First-principles data

[hybrid DFT (HSE06)] ordered Ga0.2Al0.8N (I-4), (100) facet, t_film = 13.9 Å: E_vac − E_VBM = 6.5 eV